At the a dielectric-dependent hybrid + spin-orbit coupling level, Sr$_{0.5}$Pb$_{0.5}$TiO$_{3}$/YLuO$_{3}$ grown on KTaO$_{3}$(001) shows a valence-band offset (first layer minus the second layer) of 0.674 eV, a calculated bandgap of the first layer of 2.618 eV and a calculated bandgap of the second layer of 6.344 eV.